| Formula | Symmetry | Case | Method | Result |
|---|---|---|---|---|
| RuCuAl | P3m1, #156 | pressurized to 9 GPa | MACE-MPA-0 (machine-learned potential) | frequency of the lowest Γ-point optical mode (negative values denote imaginary frequencies) 111.6 cm^-1 |
| GeF2 | Pnma, #62 | - | HSE06@PBE | calculated energy band gap 5.08 eV |
| NbMo3 | Cmmm, #65 | - | DFT (PBEsol) | density of states within about 0.2 eV of the Fermi energy 0.504 states/eV per atom; ⟨v_F⟩ 7.231 10⁵ m/s |
| Au | Im-3m, #229 | - | PBE+D3(BJ)+SOC | ⟨v_F⟩ 13.48 10⁵ m/s |
| Al2PAs | R3m, #160 | - | r2SCAN0 | calculated energy band gap 2.94 eV |
| InGaN2 | P-4m2, #115 | (001) in-plane biaxial strain of +0.5% | DFT (LDA) | frequency of the lowest Γ-point optical mode (negative values denote imaginary frequencies) 147.5 cm^-1 |
| MgAg2In | Fm-3m | -4.5% uniaxial strain along [111] | DFT (PBEsol) | average volume per atom 17.8 Å3/atom |
| Hf6ReGa2 | P-62m, #189 | - | PET-OMat-S (machine-learned potential) | E_f -0.30 eV atom⁻¹ |